First-principles data

We ran B3LYP on AlGaPAs in No. 26 (remark: doubtful: it includes the strain energy of another functional's geometry) and found that its mixing enthalpy with respect to Pmc21 Al₂PAs and Pmc21 Ga₂PAs is 2.381 meV/atom.